1. WMoO6 (P-43m): HSE06 computed E_gap 2.64 eV
2. SiC (No. 36): r²SCAN E_f -0.23 eV/atom [experiment: SiC (cubic, beta, F-43m): formation enthalpy = -65.3 kJ/mol, or -0.338 eV/atom (298.15 K)]
3. Ba2NiGe2 (No. 11): r²SCAN bulk modulus B 38 GPa
4. MgSc2HfTe6 (No. 43): r²SCAN+rVV10 mass per unit volume 5.90 g/cm3, cohesion energy 4.38 eV/atom
5. Ni6RuZn (No. 225): r²SCAN G 94 GPa, elastic modulus (E) 245 GPa
6. MgHfPt5 (P4/mmm): r²SCAN net magnetization 0.00 Bohr magnetons per atom
7. HfOSe (No. 198), nitrogen-for-oxygen substitution (N_O): the study of a defect (r²SCAN, along one configuration coordinate) room-temperature spectral width of the acceptor emission 0.36 eV, Huang–Rhys parameter S of the defect center 13.9
8. Hf6Al3Ge7Te2 (No. 119): r²SCAN+rVV10 E_f -0.60 eV/atom